Simulation summary

| Formula | Symmetry | System | Method | Remark | Result |
|---|---|---|---|---|---|
| trigonal Ga5AlP2As4 | P3m1, #156 | neutral vacant Ga site (Va_Ga) (site 2 of 5), 36-atom supercell, referenced to the pure elements | r²SCAN+D3(BJ)-ATM | doubtful | E_f 4.6 eV |
| stannite Cu2HgSiTe4 | I-42m | Zn substituting for Hg, 1 in 5 | DFT-LDA | doubtful: it includes the strain energy of another functional's geometry | substitutional energy -0.1 eV |
| triclinic YScCuS2Te2O14 | P1, #1 | - | r2SCAN meta-GGA | - | net spin moment 0.0 μB per atom |
| rhombohedral ordered InTe0.5Se0.5 | R-3m, #166 | Se-site Cl (Cl_Se), 1 of 7 replaced | r2SCAN meta-GGA | - | unit-cell parameter a 4.327 Å; lattice constant c 20.81 Å; ⟨d⟩ from the doped site to its 6 NNs 3.110 Å; volume change per atom 1.520 % |
| monoclinic Al3B3P4As2 | Cm, #8 | B-site In (In_B) (next to 1 As and 3 P), 1 of 6 replaced | HSE06 hybrid DFT | - | unit-cell parameter a 19.07 Å; b-axis length 3.663 Å; lattice constant c 6.393 Å; ⟨d⟩ from the doped site to its 4 NNs 2.489 Å; volume change per atom 6.288 % |
| orthorhombic Ti2In | Cmcm, #63 | - | HSEsol | - | near-Fermi-level density of states (DOS, window half-width ≈ 0.2 eV) 0.523 states/eV per atom |
| IrRh2In4 | - | (10-11)-oriented film, slab thickness of about 8 Å, indexed in the ordered cell, In atoms nearest the surface replaced with Pb | MS-B86bl | - | near-Fermi-level density of states (DOS, window half-width ≈ 0.2 eV) 0.609 states/eV per atom |
| orthorhombic Hf2Zn3Ga | Pmm2, #25 | Zn-site Al (Al_Zn) (next to 2 Ga and 1 Zn), 1 of 18 replaced | r2SCAN meta-GGA | - | unit-cell parameter a 3.155 Å; b-axis length 4.272 Å; lattice constant c 7.373 Å; ⟨d⟩ from the doped site to its 3 NNs 2.498 Å; volume change per atom 0.208 % |
| In2Po5 | - | ultrathin sheet | r²SCAN+D3(BJ) | - | IP 4.8 eV |
| V3CuAg | Fmm2 | - | r2SCAN meta-GGA | - | volume 14 Å³ per atom |
| Ca2Pd2Bi | - | (100) film, about 8 Å thick (on the ordered crystal's own axes) | HSE06 hybrid DFT | - | WF 2.8 eV |
| Bi2Ge3O9 | P63/m | Se substituting for Ge, 1 in 6 | r²SCAN+rVV10 | - | calculated largest gap near E_F 3.179 eV; calculated E_gap (HOMO-LUMO) 3.179 eV |
| trigonal ZrW2Cr3N6 | P312, #149 | - | PBEsol+DMFT | - | highest long-lived on-site d-electron moment in the paramagnetic (PM) phase 1.364 μB; highest instantaneous on-site magnetic moment of the d electrons 2.226 μB; quasiparticle mass renormalization 2.022 |
| rhombohedral BaPdInGa | R3m, #160 | (11-20) face, d_slab = 6.7 Å | HSE06 hybrid DFT | doubtful: it includes the strain energy of another functional's geometry | surface energy γ 0.6 J/m² |
| tetragonal Zr3GeO8 | I-42m, #121 | - | DFT-LDA | - | calculated largest gap near E_F 3.980 eV; calculated E_gap (HOMO-LUMO) 3.980 eV |
| tetragonal UPAs | P4/nmm, #129 | (100) face, d_slab = 9.5 Å | MACE-MPA-0 (machine-learned potential) | - | surface energy γ 1.4 J/m² |
| tetragonal Li2O | P42/mnm, #136 | (100) face, d_slab = 10.7 Å | TASK | - | IP 3.0 eV |
| Hf2BTe | R-3m | neutral B vacancy, 28-atom cell, from the pure elements | MS-PBEl | doubtful: it includes the strain energy of another functional's geometry | E_f 2.3 eV |
| Bi3InS6 | P21/m | - | MACE-MPA-0+D3(BJ) (machine-learned potential) | - | volume 23 Å³ per atom |
| AsP | P3m1 | sheet, 1 layer | r²SCAN+D3(BJ) | - | mean nearest-neighbour distance 2.366 Å; thickness t measured between outermost atomic centres 1.301 Å; unit-cell parameter a 3.423 Å |
| orthorhombic ScZr2Fe | Pnma, #62 | Sc-site W (W_Sc), with 25% tungsten | AM05 | - | near-Fermi-level density of states (DOS, window half-width ≈ 0.4 eV) 1.142 states/eV per atom |
| CuSbS2 | C2/c | (001) surface, 8.0 Å film | MS-B86bl | doubtful: it includes the strain energy of another functional's geometry | surface energy γ -0.1 J/m² |
| In5Al3P7Sb | Pm | As substituting for P (site 7 of 7), 1 in 14 | DFT (PBEsol) | - | substitutional energy 0.1 eV |
| monoclinic ordered Cu2ZrTe2.5S0.5 | Cm, #8 | - | r2SCAN meta-GGA | - | volume 25 Å³ per atom |